Computed values

ordered Ge0.5Si0.5O2 (space group #113), (001) plane strained biaxially by +2.4%; GGA-PBEsol; volume per atom 8.9 Å³/atom
AlBN2 (space group P3m1); HSE; calculated VBM–CBM gap 5.51 eV
lithium zinc carbide (LiZnC12) (space group #191); r²SCAN (remark: doubtful: it relaxed to a cell whose proportions differ from the given one's by over 8%); enthalpy of formation -0.02 eV atom⁻¹
linzhiite (iron disilicide), [100] axis strained by +1.5%, remaining dimensions unchanged; PET-OMat-S (machine-learned potential) (remark: without LO-TO splitting); top zone-centre optical mode 522 cm^-1